Task: estimate the r2SCAN+rVV10 result for C6H6AgNO2 (P2_1/c).
Answer: electron effective mass 8.10 mₑ

Q: What does r2SCAN give for W2O11P2 (Pnma)?
A: The electron effective mass is 2.90 mₑ.